crystal & symmetry & method & calculated energy band gap [eV] \\
\hline
BaNi4Si4 & I4/m & r2SCAN & 0.0 \\